First-principles data

| Compound | Symmetry | System | Functional | Result |
|---|---|---|---|---|
| SnSi6Ge7 | R3 | +1.6% biaxial strain in the (0001) plane | PET-OMat-S (machine-learned potential) | volume per atom 23.5 Å³ per atom |
| MnFePtCo5 | Pmmm | ε_[001] = -2.4%, uniaxial | GGA-PBEsol | maximum site-projected spin moment 2.515 Bohr magnetons; E(ε) − E(0) 6.202 meV atom⁻¹; σ_uniaxial (tensile > 0) -7.254 GPa |